First-principles data

- CdPtF6 in R-3: DFT-r2SCAN Cd 4d orbital occupancy per atom 9.9, DOS-weighted average of E − E_VBM over occupied Cd 4d states -6.01 eV, Pt 5d orbital occupancy per atom 7.3, DOS-weighted average of E − E_VBM over occupied Pt 5d states -3.09 eV, F 2p orbital occupancy per atom 5.6, DOS-weighted average of E − E_VBM over occupied F 2p states -3.49 eV
- Mg2TaPd9 in P4/mmm: DFT-r2SCAN Ta 5d orbital occupancy per atom 3.6, Ta 5d-band center vs. EF (occupied states) -3.39 eV, Pd 4d orbital occupancy per atom 9.4, Pd 4d-band center vs. EF (occupied states) -2.77 eV
- tetragonal Fe₄CoB₂P in I4/mcm, No. 140: DFT-r2SCAN P 3p orbital occupancy per atom 3.8, P 3p-band center vs. EF (occupied states) -5.97 eV
- orthorhombic SrZn₅Ga₇ in Imm2, No. 44: DFT-r2SCAN Zn 3d orbital occupancy per atom 10, Zn 3d-band center vs. EF (occupied states) -8.01 eV, Ga 4s orbital occupancy per atom 1.4, Ga 4s-band center vs. EF (occupied states) -6.03 eV, Ga 4p orbital occupancy per atom 2.5, Ga 4p-band center vs. EF (occupied states) -4.01 eV
- ScIr2Sn2 in Pmmn: DFT-r2SCAN Sn 5p orbital occupancy per atom 2.7, Sn 5p-band center vs. EF (occupied states) -3.81 eV
- tetragonal Ta₆VOs in I4/mmm, No. 139: DFT-r2SCAN Ta 5d orbital occupancy per atom 4.0, Ta 5d-band center vs. EF (occupied states) -2.06 eV, V 3d orbital occupancy per atom 3.9, V 3d-band center vs. EF (occupied states) -1.40 eV, Os 5d orbital occupancy per atom 6.9, Os 5d-band center vs. EF (occupied states) -3.19 eV
- LaMnIrSi2 in I-4m2: DFT-r2SCAN Ir 5d orbital occupancy per atom 8.1, Ir 5d-band center vs. EF (occupied states) -3.40 eV, Si 3p orbital occupancy per atom 3.0, Si 3p-band center vs. EF (occupied states) -3.63 eV
- hexagonal Rh₆Sn₄B in P6₃/mmc, No. 194: DFT-r2SCAN B 2p orbital occupancy per atom 2.3, B 2p-band center vs. EF (occupied states) -5.14 eV
- RuTa2(P2O7)3 in P21/c: DFT-r2SCAN Ru 4d orbital occupancy per atom 6.6, DOS-weighted average of E − E_VBM over occupied Ru 4d states -0.97 eV, Ta 5d orbital occupancy per atom 2.1, DOS-weighted average of E − E_VBM over occupied Ta 5d states -8.17 eV, P 3p orbital occupancy per atom 0.9, DOS-weighted average of E − E_VBM over occupied P 3p states -8.79 eV
- tetragonal La₂NiPtN in P4/mmm, No. 123: DFT-r2SCAN Pt 5d orbital occupancy per atom 9.0, Pt 5d-band center vs. EF (occupied states) -3.35 eV, N 2p orbital occupancy per atom 4.1, N 2p-band center vs. EF (occupied states) -4.18 eV
- cubic NbCoNiZn in F-43m, No. 216: DFT-r2SCAN Nb 4d orbital occupancy per atom 4.7, Nb 4d-band center vs. EF (occupied states) -2.86 eV, Co 3d orbital occupancy per atom 7.8, Co 3d-band center vs. EF (occupied states) -2.43 eV, Ni 3d orbital occupancy per atom 8.8, Ni 3d-band center vs. EF (occupied states) -2.59 eV
- orthorhombic Nd₂Co₃Ga₉ in Cmcm, No. 63: DFT-r2SCAN Ga 4p orbital occupancy per atom 2.1, Ga 4p-band center vs. EF (occupied states) -3.50 eV